Simulation summary

Task: estimate the r²SCAN+rVV10 result for a loss peak (mostly the N-H stretch of hydrogen-bonded NH2 bonded to two Si; the higher in wavenumber of 2 such) in the infrared difference spectrum (after less before, reacting groups only, field normal to the surface, 20 cm-1 line width) of the step N-MoCl4* + NH3 → N-MoCl3(NH2)* + HCl (earlier: MoCl5 binds at N-H and loses Cl as HCl; one surface proton had also moved) on (0001) face of beta-Si<sub>3</sub>N<sub>4</sub> carrying 6.0 NH<sub>2</sub> sites and 6.0 NH sites per nm² (1.5 nm² supercell) (remark: not checked against measurements; the product may have lower forms).
Answer: per-cell reduction in infrared intensity I<sub>IR</sub>, from peak height as a single-line equivalent 93 km/mol